Formula & System & Functional & Remark & E_opt(+2 → +1) above EV of 4H-SiC [eV] & Franck-Condon shift in the final state of the +2 → +1 charge transition [eV] & Mass-weighted distortion ΔQ (+2/+1) [amu^½ Å] \\
\hline
Si_C defect near the polar-face SiO2/4H-SiC interface & interface 1: SiO2 on Si-face 4H-SiC(0001), depth in SiC: 6.4 Å, nearest neighbors of site: 4 Si & HSE06 & one site in one model; one charge is only metastable; this method missed its lab check & 0.04 & 0.30 & 0.9 \\